Calculated properties

r²SCAN run on TlGeSbO6 [P-31c] finished: n-type DOS effective mass = 0.18 mₑ, effective density of states for electrons at T = 300 K = 1.9e+18 cm^-3, spacing of the two lowest CBs = 2.53 eV, effective mass (holes) = 4.4 mₑ, hole DOS effective mass = 14 mₑ, N_V (300 K) = 1.3e+21 cm^-3
r²SCAN with spin–orbit coupling run on monoclinic NaTlCuBr3 [P2_1/m] finished: valence-band spin splitting Δ_v = 0.00 meV, spin-splitting coefficient α_VB = 0.00 eV Å, conduction-band spin splitting Δ_c = 0.00 meV, linear spin-splitting coefficient of the conduction band = 0.00 eV Å
r²SCAN+rVV10 run on cubic Eu3InO [Pm-3m] finished: Eu 5d projected DOS at the Fermi level (states/eV per Eu atom) = 0.71, Eu 4f projected DOS at the Fermi level (states/eV per Eu atom) = 1.60, In 5s projected DOS at the Fermi level (states/eV per In atom) = 0.017, In 5p projected DOS at the Fermi level (states/eV per In atom) = 1.78, O 2p projected DOS at the Fermi level (states/eV per O atom) = 0.042
r²SCAN run on hexagonal Ti3Co2Au3 [P-62m] finished: magnitude of the Ti spin magnetic moment with spin-orbit coupling = 0.37 μB, magnitude of the Co spin magnetic moment with spin-orbit coupling = 0.84 μB, total spin magnetization with SOC = 0.06 μB per formula unit
r²SCAN run on tetragonal GdCoSi3 [I4mm] finished: fractional change in magnetic moment per fractional change in volume = 0.02, K = 129 GPa
r²SCAN run on rhombohedral Fe7Pt6 [R-3m] finished: mean atomic volume = 13.5 Å³ per atom
r²SCAN run on tetragonal LuSb2O4I [P4/mmm] finished: electron effective mass in the ab plane = 0.19 mₑ, effective mass of electrons along the crystallographic c axis = 0.37 mₑ
r²SCAN+rVV10 run on cubic Cs2NaLuI6 [Fm-3m] finished: E_f = -1.65 eV/atom
GW (G0W0 from r²SCAN) run on monoclinic SrBi2O4 [C2/m] finished: theoretical smallest valence-to-conduction band separation at the same k-point = 4.32 eV, QP weight at the VBM = 0.75, Z factor at the conduction band edge = 0.82, theoretical energy gap including spin-orbit interaction = 4.04 eV, theoretical direct band gap with SOC = 4.14 eV
r²SCAN run on tetragonal Ag2Au9Zn [P4/mmm] finished: ħω_p = 7.48 eV, r.m.s. Fermi speed = 11.5 ×10⁵ m/s, ρ_0λ product = 10.4 ×10⁻¹⁶ Ω m², minimum plasma frequency = 7.36 eV, Drude plasma energy (maximum over directions) = 7.54 eV, electrical resistivity times electron mean free path (ρ·λ) for transport along the best axis = 10.2 ×10⁻¹⁶ Ω m²
r²SCAN run on cubic Ra2MgPoO6 [Fm-3m] finished: electric field gradient V_zz at Ra = 0.00 ×10²¹ V/m², electric field gradient V_zz at Mg = 0.00 ×10²¹ V/m², electric field gradient V_zz at Po = 0.00 ×10²¹ V/m², electric field gradient V_zz at O = 12.8 ×10²¹ V/m², electric field gradient asymmetry η at the oxygen nucleus = 0.00, magnitude of e²qQ/h at the O site = 7.93 MHz
r²SCAN run on hexagonal YNi2Zn [P6_3/mmc] finished: energy width ΔE of the hyperbolic window = 0.00 eV, interband ε_2 averaged over 800–2500 nm = 35
r²SCAN run on monoclinic Cs2Rb3OsO6 [C2/m] finished: saturation magnetisation μ_0M_s = 0.047 T
r²SCAN run on tetragonal Ti5SbP2 [I4/mcm] finished: theoretical energy gap including spin-orbit interaction = 0.00 eV
r²SCAN run on tetragonal CrMn3 [P-4m2] finished: unscreened Drude plasma energy = 2.71 eV, lowest bare plasma energy over all polarisations = 2.62 eV, lowest-energy plasmon = 12.21 eV, solar absorptance α_s (opaque) = 47 %, VLT (10 nm film) = 24 %, energy width ΔE of the hyperbolic window = 0.00 eV
r²SCAN run on orthorhombic BaCuSn2 [Cmmm] finished: 5p orbital population per Sn atom (occupied states) = 3.2, Sn 5p-band center vs. E_F (occupied states) = -2.25 eV